Formula; Space group; Case; Theory; Remark; Result
quartz (silica); P3221; Tc_Si, charge +2, spin 1/2, about C2 symmetry, nucleus: O with 2 Si at 1.58 to 1.63 Å, 4.1 Å from the atom with the most spin, mean of 2 alike; r2SCAN on HSE06 geometries; in a test radical the isotropic part was over 25% off the all-electron value; "¹⁷O hyperfine coupling (Axx + Ayy + Azz)/3 -1.17 MHz; ¹⁷O dipolar hyperfine coupling T (A∥ = a_iso + 2T) -0.98 MHz"
monoclinic hafnium oxide; -; Vac_Hf–Vac_O complex, charge -1, spin 1/2, on the O site with 3 Hf at a mean 2.08 Å, about C1 symmetry, nucleus: O with 4 Hf at 2.14 to 2.26 Å, 2.74 Å from the atom with the most spin; HSE06; this charge is never the stable one; "¹⁷O hyperfine coupling (Axx + Ayy + Azz)/3 -5.80 MHz; ¹⁷O dipolar hyperfine coupling T (A∥ = a_iso + 2T) -3.51 MHz; quadrupolar coupling constant χ of oxygen-17 -0.77 MHz; ηQ 0.58; spin-up minus spin-down electron count in the atom's Voronoi cell 0.018 electrons; net s-electron spin within the atom's projector augmented-wave sphere 0.001 electrons"